Calculated properties

| Compound | Symmetry | Case | Method | Density of electronic states g(E) within roughly 0.2 eV on either side of the Fermi level [states/eV per atom] |
|---|---|---|---|---|
| AlMo2Sb3 | P-4m2 | fixed Nb2AlSb3 cell | TASK | 0.738 |